{"formula": "Fe3Co5", "sg": "Pmm2, #25", "xc": "EAM (force field)", "lowest optical phonon at the zone centre (negative if imaginary) [cm⁻¹]": 53.63}
{"formula": "Pb2ZrSnO6", "sg": "R3m", "xc": "SevenNet-l3i5 (machine-learned potential)", "lowest optical phonon at the zone centre (negative if imaginary) [cm⁻¹]": -94.04}